DFT results

Calculations on orthorhombic CuIr<sub>3</sub> [Cmmm] (-2.4% uniaxial strain along [100]) with GGA-PBEsol yield a calculated band gap of 0.00 eV.